Computed values

PBE run on cubic GaP, (110) face, 9.7 Å slab finished: surface energy = 0.75 J m-2 [lab value: surface energy = 0.94 J/m² ((110) face, fracture energy, fracture experiments)]
PBE run on NbP in I4_1md, (110) face, 7.0 Å slab (remark: doubtful: it includes the strain energy of another functional's geometry) finished: surface energy = 2.22 J m-2
r2SCAN run on ordered W0.8Mo0.2 in Fmmm, (010) face, 9.0 Å slab (remark: doubtful: it includes the strain energy of another functional's geometry) finished: surface energy = 3.46 J m-2
r2SCAN run on ferroelectric LiTaO3, (11-20) face, 7.7 Å slab finished: surface energy = 1.54 J m-2